rSCAN run on Ir₃CoSi₄ (Pm, monoclinic) (remark: doubtful: it includes the strain energy of another functional's geometry) finished: energy of formation = -0.61 eV/atom
DFT-LDA run on GaAgBr₄ (Cmcm, orthorhombic) finished: energy of formation = -0.92 eV/atom
SevenNet-l3i5 (machine-learned potential) run on MgGe₃O₄ (P2₁/m, monoclinic) finished: energy of formation = -1.41 eV/atom
DFT-LDA run on Zn5S4Se (Imm2) (remark: doubtful: it includes the strain energy of another functional's geometry) finished: energy of formation = -0.88 eV/atom
GGA-PBE run on NiCoSi₄ (R3̄m, rhombohedral) (remark: doubtful: it includes the strain energy of another functional's geometry) finished: energy of formation = -0.40 eV/atom
r²SCAN run on Sn₂AuLi (P3̄m1, trigonal) (remark: doubtful: it includes the strain energy of another functional's geometry) finished: energy of formation = -0.28 eV/atom
DFT-LDA run on SnCoCl₆ (R3, rhombohedral), 2D sheet, 1 layer (remark: doubtful: it includes the strain energy of another functional's geometry) finished: energy of formation = -0.95 eV/atom
SevenNet-0 (machine-learned potential) run on HZO (P2₁/c, monoclinic) finished: energy of formation = -3.45 eV/atom
SevenNet-l3i5 (machine-learned potential) run on Sn₂Ge₄TeSe₅ (P1, triclinic) finished: energy of formation = -0.27 eV/atom
SevenNet-l3i5 (machine-learned potential) run on alpha-quartz silica finished: energy of formation = -2.79 eV/atom; vs experiment: formation enthalpy = -910.94 kJ/mol (alpha, 298 K)
PET-OMat-S (machine-learned potential) run on Pt₅Ni₃GeSi₃ (Pm, monoclinic) finished: energy of formation = -0.50 eV/atom
GGA-PBE run on SnSi5C6 (Cm) finished: energy of formation = 0.01 eV/atom
GGA-PBE run on Ru₂ZrHf (Fm3̄m, cubic) finished: energy of formation = -0.72 eV/atom
GGA-PBE run on Sc₂AgNaTeSe₃ (Pmmm, orthorhombic) finished: energy of formation = -1.05 eV/atom
r²SCAN run on AlGaNAs (P3m1, trigonal) finished: energy of formation = -0.46 eV/atom
r²SCAN run on Hg₃CdPb₂Se₂Te₄ (Cm, monoclinic) finished: energy of formation = -0.34 eV/atom
GGA-PBE run on chalcopyrite copper aluminum disulfide finished: energy of formation = -0.82 eV/atom
MACE-MPA-0 (machine-learned potential) run on Y2ScAlO6 (R-3) finished: energy of formation = -3.51 eV/atom
MACE-MPA-0 (machine-learned potential) run on SnMg₂GeO₆ (R3, rhombohedral) finished: energy of formation = -2.25 eV/atom
DFT-LDA run on 3R-molybdenum diselenide (R3m, rhombohedral), 2D sheet, 1 layer finished: energy of formation = -0.69 eV/atom
r²SCAN run on Cd₁₂S₁₀TeSe (P1, triclinic) finished: energy of formation = -0.76 eV/atom
rev-vdW-DF2 run on iron selenide (P4/nmm, tetragonal), 2D sheet, 1 layer (remark: doubtful) finished: energy of formation = -0.20 eV/atom
SevenNet-l3i5 (machine-learned potential) run on NiCoAsSb (P3m1, trigonal) finished: energy of formation = -0.23 eV/atom
LAK run on Al₅P₂As₂Sb (Imm2, orthorhombic) (remark: doubtful: it includes the strain energy of another functional's geometry) finished: energy of formation = -0.54 eV/atom
optB88-vdW run on Be₄Se₃S (P4̄3m, cubic) finished: energy of formation = -0.93 eV/atom
PET-OMAD-S+D3(BJ) (machine-learned potential) run on In3GaAs4 (P3m1) finished: energy of formation = -0.14 eV/atom
SevenNet-l3i5+D3(BJ) (machine-learned potential) run on Hf₂Se₃S (P3̄m1, trigonal) finished: energy of formation = -1.43 eV/atom
PET-OMAD-S (machine-learned potential) run on Sn3Si2Ge (I-4m2) finished: energy of formation = 0.12 eV/atom
DFT-LDA run on SnScGeSbSe₅ (P3m1, trigonal) (remark: doubtful: it includes the strain energy of another functional's geometry) finished: energy of formation = -0.62 eV/atom
GGA-PBE run on NbTaC₂ (P6̄m2, hexagonal) finished: energy of formation = -0.53 eV/atom
revPBE run on V₂RuTiO₆ (R3, rhombohedral) (remark: doubtful: it includes the strain energy of another functional's geometry) finished: energy of formation = -2.03 eV/atom
PBE+D3(BJ) run on Ga₄TeSe₃, 2D sheet (remark: doubtful: it includes the strain energy of another functional's geometry) finished: energy of formation = -0.43 eV/atom